formula, space group, functional, E_form [eV atom⁻¹]
rhombohedral In3Gd2Ag5O10, R-3m, r2SCAN, -1.66
tetragonal HfHgF6, P42/mcm, HSE06, -3.00
hexagonal Cr2KSbO6, P63/m, r2SCAN, -2.09
monoclinic ZnCdCl4, P2/m, r2SCAN+rVV10, -1.41
orthorhombic TiOSe, Pmmn, r2SCAN+rVV10, -2.26
tetragonal Ir2ThP2, P4/nmm, PBEsol, -1.11
tetragonal PtNi2Fe, I4/mmm, r2SCAN+rVV10, -0.19
orthorhombic Rb2RuO4 (rubidium ruthenate), Pnma, r2SCAN, -1.48
rhombohedral ZrVO7As, R3, r2SCAN, -2.47
orthorhombic Sn2Se3 (tin sesquiselenide), Pnma, PBE, -0.38
orthorhombic Co4CaSrAs4, Cmmm, r2SCAN, -0.59
tetragonal ZnThAs2, I4/mcm, r2SCAN, -0.89